Formula; Symmetry; System; Method; Relative energy taking the R3 atomic ordering with 46% unlike-species pairs as zero [meV/atom]
Li2NbSbO6; R3; R3 order with 77% unlike pairs; LDA; -36.07